{"compound": "Sr2CoRuO6", "space_group": "C2/m", "system": "at 600 K", "method": "r2SCAN+U", "median phonon mean free path for heat conduction [nm]": 2.5, "median group speed of heat-conducting phonon modes [km s⁻¹]": 2.9, "median lifetime of heat-carrying phonons [ps]": 1.3}
{"compound": "MnFeTi2O6", "space_group": "P1", "system": "T = 300 K", "method": "r2SCAN+U", "median phonon mean free path for heat conduction [nm]": 43, "median group speed of heat-conducting phonon modes [km s⁻¹]": 3.8, "median lifetime of heat-carrying phonons [ps]": 9.2}